Y2NiIr3Ge4 (P-4m2) was studied in r²SCAN, where its average Bader charge of Y equals 1.82 e, its average Bader charge of Ni equals -0.13 e, its average Bader charge of Ir equals -1.40 e and its average Bader charge of Ge equals 0.18 e.
Within r2SCAN+rVV10, C10H17NO (#2) is found to have a V/N of 8 Å³ per atom.
Within r²SCAN, tarbuttite (Zn2(PO4)(OH)) is found to have a ∂E_g/∂p of 32.6 meV/GPa, a calculated derivative of the band gap with respect to ln V of -2.29 eV, a calculated direct-gap volume deformation potential a_V of -2.21 eV and an inverse volume compressibility of 70.2 GPa.
Pt5Sb2 (#63) was studied in r²SCAN, where its V/N equals 18 Å³ per atom.
Within r²SCAN, LaY6In (#123) is found to have a saturation magnetization of 0.036 T and a spin polarization P at the Fermi energy of 46 %.
Within r2SCAN+rVV10, La6RuSe5 (#12) is found to have a resistivity–mean free path product along the worst axis of 45.0 ×10⁻¹⁶ Ω m² and a current spin polarisation P of -8 %.
IrPSe (Pbca) was studied in r²SCAN, where its m_e* (DOS) equals 1.9 m₀, its N_C (300 K) equals 6.3e+19 cm⁻³, its energy distance from the lowest conduction band to the next equals 0.00 eV, its hole mass equals 0.64 m₀, its DOS effective mass m*_DOS (holes) equals 1.1 m₀ and its effective DOS N_v (T = 300 K) equals 2.9e+19 cm⁻³.
Within r2SCAN+rVV10, C10H10Br8N2Sn (#2) is found to have a C45 of 0.4 GPa, a C46 of -0.4 GPa and a C56 of -0.6 GPa.
MgCu7 (#225) was studied in r²SCAN, where its shortest Cu–Cu distance equals 2.58 angstrom and its distance between the nearest magnesium and copper atoms equals 2.58 angstrom.
Pt2Cu3Zn (#65) was studied in r²SCAN, where its PDOS(E_F) of platinum 5d orbitals per eV per atom of Pt equals 0.29, its PDOS(E_F) of copper 3d orbitals per eV per atom of Cu equals 0.14 and its PDOS(E_F) of zinc 3d orbitals per eV per atom of Zn equals 0.005.
Within r2SCAN+rVV10 shifted to the HSE06 gap, Cs3La2CeTe6 (C2/m) is found to have a n(589 nm, E ⊥ ab) of 2.27, a RI at 589 nm (along b) of 2.39 and a refractive index for 589 nm light polarised parallel to the a-axis of 2.39.
Within r²SCAN, Pt6Cu5Si (Cmmm) is found to have a 5d-projected electron count per Pt site in the occupied bands of 9.1, a DOS-weighted average of E − E_F over occupied Pt 5d states of -3.38 eV, a 3d-projected electron count per Cu site in the occupied bands of 9.7, a DOS-weighted average of E − E_F over occupied Cu 3d states of -2.40 eV, a 3p-projected electron count per Si site in the occupied bands of 2.8 and a DOS-weighted average of E − E_F over occupied Si 3p states of -5.51 eV.